Calculated properties

[HSE06 on r2SCAN geometries] amorphous indium gallium zinc oxide with an atomic ratio of In:Ga:Zn = 1:4:1, O atom (bonded to 2 In and 2 Ga; 2.49 Å from the defect) at an O vacancy holding one H (charge -1; as H on metal; the missing O was bonded to 1 In and 2 Ga; nearest metals Ga at 1.4 Å, In at 1.9 Å, Ga at 2.1 Å, In at 3.4 Å and Ga at 3.5 Å) (remark: such values missed their lab check; a learned potential made the glass; metals trap two of the electrons, and in HSE06 such forms are almost never as stable as charge +1; the sign means little, as η is near 1): electric quadrupole coupling constant C_Q of the O-17 nucleus = 2.76 MHz
[RPBE//r2SCAN+rVV10] surface-fluorinated monoclinic ZrO2(-111) (F coverage: 18.0 atoms/nm²), reaction ZrCl* + F* + HCl(g) → ZrCl2* + HF(g) at a top Zr atom (originally bonded to already come out onto the surface, 6.4 Å from its site, and has 6 F), rebuilt surface structure, A_cell = 1.33 nm² (remark: not checked against measurements; the surface has many rebuilt forms, and lower ones may exist; the surface is metastable, as it has a lower form): energy of reaction for ligand uptake = 0.33 eV
[r2SCAN-D4//ωB97X-D3(BJ)] gaseous SeF3, name: selenium trifluoride (remark: not checked against measurements): first vertical ionization energy = 11.01 eV, adiabatic ionisation potential (AIP) = 8.89 eV, electron affinity (vertical) = 2.34 eV, anion VDE = 3.20 eV
[LDA on rescaled PBEsol geometries] WSi2, step edge parallel to [1-11] between (110) terraces, C11b structure, unreconstructed, one layer high, from the vicinal (3 2 -1) surface with terraces 9.8 Å wide, second lowest-energy edge termination in PBEsol at midway chemical potentials, whose least coordinated atom is Si with 5 neighbours, with 1 more Si atom per period than the crystal and its terraces would have (remark: the same calculation in r2SCAN+rVV10 missed its lab check): formation energy per step period at the center of the chemical potential range bounded by the pure elements = 520 meV, step energy per unit length at chemical potentials midway between the pure-element limits = 115.5 meV/Å, step formation energy per period in the W-rich limit (μ_W of pure W) = 844 meV, step formation energy per period in the Si-rich limit (μ_Si of pure Si) = 196 meV
[ωB97X-D3(BJ)] gaseous MoSF4⁺, doublet, rearranged, cation of: tetrafluorosulfidomolybdenum: internuclear separation R(Mo–S) = 2.174 Å, shortest Mo–F distance = 1.784 Å
[r2SCAN-D4/SMD//B3LYP-D4] the aqueous cleavage of the Sc-O bond of Sc(OH)2(H2O)-OSc(OH)2(H2O) (a cluster model of Sc2O3) by H2O2 (keeping its O-O bond), 3 further explicit waters, etchant at 1 mol/L, a path on which the metal first binds the new group (remark: this method missed its lab check; includes the metal's uptake of water; the metal may hold too few waters; forms with a further bridge, which can be much lower, were left out): free energy of the product complex with respect to the isolated reactants at 25 °C = -63.5 kJ mol⁻¹
[transition-state theory on rev-vdW-DF2//r2SCAN+rVV10] non-crystalline Al2O3 with 7.2 surface OH groups per square nanometer, reaction C4H11O3Si* + H* → Si(nBu)(OH)3 at a full inhibitor layer of butyltrihydroxysilane (bound by Si(nBu)(OH)3 + OH* → SiC4H11O3* + H2O; 3.6 per nm²), 1.11 nm² supercell (remark: r2SCAN+rVV10 missed its lab check on layers' densities and losses; one patch of a glass that a learned potential made; the slab has a lower form; with estimated vibrations): log10 of the site-normalized net reaction rate in s⁻¹ at 150 °C, with competing channels neglected = -11.2, log10 of the site-normalized net reaction rate in s⁻¹ at 250 °C, with competing channels neglected = -5.4, log10 of the site-normalized net reaction rate in s⁻¹ at 350 °C, with competing channels neglected = -1.4, log10 of the site-normalized net reaction rate in s⁻¹ at 450 °C, with competing channels neglected = 1.4
[PBE0-D3(BJ)/SMD//B3LYP-D4] B–F bond rupture in [B(OH)2F-F]⁻ on reaction with OH⁻ under aqueous conditions, dissociative route in 1 M etchant with 3 extra explicit solvent waters (remark: this method missed its lab check; continuum solvation is poor at so high a charge): Gibbs energy of activation at 25 °C taken as the largest increase from the reactants or any preceding minimum = 75.1 kJ mol⁻¹, per-bond log10 TST rate (rate in s⁻¹) for 1 M etchant at T = 25 °C = -0.4
[HSE06-D3(BJ)//r2SCAN+rVV10 with a ωB97M-V cluster correction] Si(111) with a monolayer of H (one on each outermost Si atom), etch step (*Si)SiH2(OH) + H(g) → *Si• + SiH3(OH)(g) (H• breaking the last Si-Si back bond), 1.15 nm² surface cell (remark: r2SCAN+rVV10 missed its lab check on barriers; a state may be no true minimum; no saddle was found; semilocal DFT tends to lower or remove radicals' barriers): overall activation barrier including desorption (largest uphill energy difference from any state to a later one) = 0.28 eV
[DFT (r2SCAN)] antipolar Pbca-ZrO2 with 6.25% of the host cations replaced by cobalt and 3.12% of the oxygen sites left vacant to compensate, fully relaxed, single Zr30Co2O62 SQS (remark: not checked against measurements): total energy difference with respect to the polar Pca2_1 polymorph = -6.3 meV per formula unit
[harmonic transition-state theory on rev-vdW-DF2] SiCl2CH3* → CH3* + SiCl2* on Ir(111) (remark: this method missed its lab check on barriers): log10 k_fwd (s⁻¹) at 200 °C = 5.8, log10 k_fwd (s⁻¹) at 300 °C = 6.9, log10 k_fwd (s⁻¹) at 400 °C = 7.7, log10(k_rev/s⁻¹) at 300 °C, per site at unit coverages = 4.7
[r2SCAN ΔSCF on r2SCAN+rVV10 geometries] bare Mo(110), N atom (in CH3N; bonded to C, and to 3 Mo of the surface) of the adsorbed product of the step NMe2* → NMe* + CH3* (earlier: NMe2 is adsorbed alone), coverage 0.89 per nm² (remark: its lab check passed, but had no case like this; the product may have lower forms): BE(N 1s) relative to the Fermi edge with single-line experimental calibration = 397.30 eV
[hybrid DFT (HSE06)] zinc-blende SiGe, silicon-site phosphorus, ordered alloy, ground-state structure in each charge state (remark: the same atoms are lower as another defect; not checked against measurements): relaxation volume in charge state +1 with the Fermi level at the valence band maximum = -0.9 Å³, relaxation volume in charge state +1 with the Fermi level at the conduction band minimum = -3.7 Å³, slope of defect formation energy vs. (001) biaxial tensile strain, charge state +1, Fermi level at VBM = 6 meV/%, slope of defect formation energy vs. tensile strain, uniaxial stress along [110], charge +1, Fermi level at the valence band edge = 3 meV/%
[DFT (r2SCAN)] amorphous indium gallium zinc oxide with an atomic ratio of In:Ga:Zn = 4:2:3, O atom (bonded to 2 In and 2 Zn; 3.15 Å from the defect) at interstitial H (charge -1; as H on metal; nearest metals Zn at 1.6 Å, In at 1.9 Å, In at 2.4 Å, In at 3.1 Å and In at 3.2 Å) (remark: not checked against measurements; a learned potential made the glass; usually not the lowest form at this charge; includes a lasting rearrangement of the glass; without the cell's charged background, about 0.2 eV higher per unit of positive charge; with the core hole its sign may differ): initial-state contribution to the O 1s binding energy shift from the average over O atoms in the defect-free film = 0.48 eV, ΔE_B(O 1s, initial state) with respect to the same site in the defect-free cell = 0.23 eV
[HSE06 + Boltzmann transport with a constant relaxation time] Pd2Y3Si3 (space group Cmcm, No. 63), r2SCAN-optimized geometry with lattice parameters a < b < c (remark: the same calculation in r2SCAN missed its lab check on Hall coefficients for a constant mean free path; so anisotropic that a polycrystal's value can lie far from the mean): ordinary R_H at 295 K (H ∥ a, low-field limit, negative if electron-like) = -8.67 ×10⁻¹⁰ m³/C, low-field ordinary Hall constant at 295 K for a field applied along the b direction (positive if hole-like) = 8.55 ×10⁻¹⁰ m³/C, ordinary weak-field Hall coefficient at 295 K with the field along the c axis (negative for electron-like carriers) = 10.3 ×10⁻¹⁰ m³/C, direction-averaged initial slope dρ_H/dB of the ordinary Hall resistivity at 295 K (negative if electron-like) = 3.38 ×10⁻¹⁰ m³/C
[transition-state theory on HSE06-D3(BJ)//r2SCAN+rVV10] amorphous SiO2 with a methylated surface, used as a model of SiOCH, having 2.8 Si-CH3 and 1.4 OH per square nanometer, (2,4-dimethylpentadienyl)(ethylcyclopentadienyl)ruthenium adsorbed on a full inhibitor layer of (dimethylamino)trimethylsilane (bound by SiMe3(NMe2) + H* → SiC3H9* + C2H7N; 0.7 per nm²), surface cell area 1.45 nm², p = 10 Pa (remark: not checked against measurements; one patch of a glass that a learned potential made; the slab may have a lower form; with estimated vibrations): log10(θ) at adsorption-desorption equilibrium for the intact molecule, 250 °C, reactions ignored = -8.4
[optB88-vdW on rev-vdW-DF2 geometries] clean monoclinic HfO2(-111), ordered monolayer of the phosphonic acid C11H25O4P (R-PO(OH)2 → RPO3H* + H*, R = 11-hydroxyundecyl, H* on a surface anion), 2.29 molecules/nm², 1 per cell (remark: this kind of calculation missed its lab check; such changes were mostly too negative; protons moved, so the layer isn't quite the equation's product): surface-dipole contribution to the work function change on coating (vacuum-level step, no band bending) = -1.34 eV
[HSE06 on r2SCAN geometries] In2O3 (Ia-3) with Al on 6.25% of the In sites (1.9×10²¹ cm⁻³), periodic array of neutral dopants, site beside 6 O, at the undoped r2SCAN lattice, site symmetry -3, no spin-orbit coupling (remark: not checked against measurements; another form is close in energy, and other methods may prefer it): number of free carriers each dopant contributes to the host bands = 0.00, calculated occupied–unoccupied gap of the doped cell on the sampled k-grid = 2.541 eV
[RPBE + defect scattering theory] Ni2Si (space group Pnma, No. 62), silicon-site aluminum (remark: not checked against measurements): Δρ_0,avg/c in the dilute limit = 2.78 μΩ cm per at.%
[HSE06 on r2SCAN geometries] amorphous form of In2O3, In atom (bonded to 6 O at 2.11 to 2.31 Å) (the highest in coupling of 3 such), no defects, quench #3 (remark: such values missed their lab check, which had only other elements; a learned potential made the glass): C_Q(¹¹⁵In) = 213 MHz
[HSE06 on r2SCAN geometries] amorphous InGaZnO4 of low density (5.53 g/cm³), O atom (bonded to 1 In and 2 Ga; 2.98 Å from the defect) at an O vacancy holding one H (charge +1; as H on metal; the missing O was bonded to 1 Ga and 2 Zn; nearest metals Ga at 1.7 Å, Zn at 2.0 Å, Ga at 3.0 Å, Zn at 3.1 Å and Ga at 3.7 Å) (remark: such values missed their lab check; a learned potential made the glass): electric quadrupole coupling constant C_Q of the O-17 nucleus = 5.28 MHz
[DFT (r2SCAN)] 180° domain boundary on (21-30) in wurtzite MgS, IDB* model, kink interval 2½ cells, step mechanism: kink motion, biaxial strain (in the plane perpendicular to the polarization axis): +3% (remark: not checked against measurements): domain wall energy = 70.6 mJ/m², domain-wall migration barrier per unit area = 45.1 mJ/m², difference in polarization between the domains on either side of the wall = 95.0 μC cm⁻²
[PBEsol on r2SCAN+rVV10 geometries] short-circuited TiN(111)/Hf0.5Zr0.5O2(001)/TiN(111) capacitor with a polar Pca2_1 film and Ti-terminated electrodes, ordered alloy slab spanning 8 cation planes, NaCl-structure TiN constrained to the film's in-plane lattice, one domain, abrupt interfaces, 1/2 extra oxygen per outermost cation at the top interface, P referenced to cubic fluorite and pointing away from that interface (remark: the same calculation in HSE06 missed its lab check; the film became distorted at an interface): Φ_n (P pointing away from the interface) = 0.56 eV, electron Schottky barrier height with polarization pointing toward the interface = 0.45 eV, hole barrier height for polarization directed away from the interface = 3.46 eV, hole injection barrier at the electrode to which the polarization points = 3.56 eV
[PBE0-D3(BJ)/SMD//B3LYP-D4] Si–C bond cleavage in the SiC or SiCO cluster model Si(CH2SiH3)2(OH)-CH2SiH3 by HF in aqueous solution, dissociative route in 1 M etchant with 3 extra explicit solvent waters (remark: this method missed its lab check): G(reactant complex) − G(separated reactants) at 25 °C = 14.5 kJ mol⁻¹, G(TS1) − G(separated reactants) for H transfer at 25 °C = 145.8 kJ mol⁻¹, relative Gibbs free energy of Int1 (bond unbroken, 25 °C, separated reactants = 0) = 141.2 kJ mol⁻¹, ΔG(separated reactants → intermediate 2) at 25 °C (bond cleavage with no replacement) = 114.4 kJ mol⁻¹, free energy of the product complex with respect to the isolated reactants at 25 °C = -79.4 kJ mol⁻¹
[ωB97M-V//ωB97X-D3(BJ)] vapor-phase Cu(OAc)2 splitting into neutral Cu(OAc) and OAc fragments (remark: not checked against measurements): bond dissociation energy D_0 = 3.61 eV
[PBEsol on rescaled r2SCAN geometries] Ag (space group Fm-3m, No. 225): bulk electronic density of states at E_F = 0.262 states/(eV atom)
[ωB97M-V//ωB97X-D3(BJ)] reactant complex of the gas-phase abstraction Ru(C2H5)Cp(CO)2 + OH → Ru(C2H4)Cp(CO)2 + H2O, doublet state (remark: not checked against measurements): enthalpy relative to the separated reactants at 298 K = -11.3 kJ mol⁻¹
[PBEsol (partly with r2SCAN force constants) + T-matrix and Boltzmann transport] wurtzite ZnO (space group P63mc, No. 186), zinc-site magnesium, defect charge q = 0, n_def = 1 × 10^20 cm^-3, orientation-averaged (remark: the same calculation in r2SCAN missed its lab check): k_L (T = 200 K) = 69.4 W/(m K), k_L (T = 400 K) = 29.6 W/(m K), k_L (T = 600 K) = 17.8 W/(m K)
[ωB97M-V/SMD//B3LYP-D4] Si(OSiH3)(SiH3)2-H + HF2⁻ (Si-H cleavage in water, Si native oxide cluster model), 3 extra explicit H2O, [etchant] = 1 M, associative pathway (remark: this method missed its lab check): electronic energy change on forming the reactant complex from the isolated reactants = -24.8 kJ mol⁻¹, electronic energy of the adduct intermediate relative to the separated reactants = -26.4 kJ mol⁻¹, electronic energy of the second transition state relative to the separated reactants (Si-F forms, Si-H breaks and H transfer) = 3.4 kJ/mol, product complex (PC) electronic energy relative to infinitely separated reactants = -122.9 kJ mol⁻¹
[RPBE//r2SCAN+rVV10] 4H-SiC(0001), with one H on each top Si atom, after replacing 12.2 H per nm² by F, removal of one surface atom as SiF(g), 0.98 nm² surface cell (remark: not checked against measurements; a rebuilt layer, which a real surface needn't reach; an upper bound; on the hexagonally stacked one of this polytype's two terraces): energy required for removal at the least strongly held site found, any ligands being taken from the surface = 8.35 eV
[harmonic transition-state theory on r2SCAN+rVV10//rev-vdW-DF2] reaction CN* → C* + N* on Rh(111) precovered with 5.0 CH3C per nm², surface cell area 1.01 nm² (remark: the same calculation in rev-vdW-DF2 missed its lab check on clean surfaces' barriers; the barrier may be too low, as DFT didn't follow the whole path; the slab's lower magnetic state isn't used): log10 k_fwd (s⁻¹) at 200 °C = -8.0, log10 k_fwd (s⁻¹) at 300 °C = -4.6, log10 k_fwd (s⁻¹) at 400 °C = -2.2, log10(k_rev/s⁻¹) at 300 °C, per site at unit coverages = -4.5
[hybrid DFT (HSE06)] B-Ta2O5, chromium in an interstitial position (remark: a lower state may be missing; less sure for a partly filled d or f shell; the host's gap is unsure; this method missed its lab check): (5+/4+) CTL above the VBM = 0.61 eV, (5+/4+) CTL below the CBM = 4.15 eV, (4+/3+) CTL above the VBM = 1.18 eV, (4+/3+) CTL below the CBM = 3.58 eV, (3+/2+) CTL above the VBM = 4.23 eV, (3+/2+) CTL below the CBM = 0.53 eV